[PBEsol] Si5C3(010) surface (Cm, #8), slab thickness = 6.4 Å: ionisation energy = 4.79 eV
[HSE06] BiAgS2(11-20) surface (R-3m, #166), slab thickness = 6.2 Å: ionisation energy = 5.55 eV
[HSE06@PBE] Bi3SbTe6 (Cm, #8), freestanding sheet, number of layers: 3 (remark: doubtful): ionisation energy = 4.95 eV
[PBE+D3(BJ)] cinnabar HgTe(10-10) surface, slab thickness = 10.4 Å: ionisation energy = 4.79 eV; vs expt.: HgTe (F-43m): ionisation energy 5.5 eV (photoelectric threshold)